Calculated properties

Task: estimate the LAK on r2SCAN geometries result for an O atom (bonded to 1 In and 2 Ga at 1.83 to 2.20 Å) in InGaZnO₄ in a low-density amorphous state at 5.53 g/cm³ (pristine structure from quench run 5) (remark: such values missed their lab check; a learned potential made the glass).
Answer: ¹⁷O quadrupole coupling C_Q (eQV_zz/h) 5.35 MHz